Y-Fe-Al compound Y2Fe3Al14 [P63/mmc]
functional: r2SCAN meta-GGA
Y 4d electron count per atom (filled states): 2.3
occupied Y 4d band centre relative to EF: -2.31 eV
Fe 3d electron count per atom (filled states): 7.2
occupied Fe 3d band centre relative to EF: -1.33 eV
Al 3p electron count per atom (filled states): 2.2
occupied Al 3p band centre relative to EF: -3.82 eV